r2SCAN meta-GGA run on GaBa6N (R-3) finished: worst-axis resistivity scaling figure of merit ρ0 × λ = 311 ×10⁻¹⁶ Ω m²
r²SCAN+rVV10 run on La2AlTe (Cmcm) finished: worst-axis resistivity scaling figure of merit ρ0 × λ = 317 ×10⁻¹⁶ Ω m²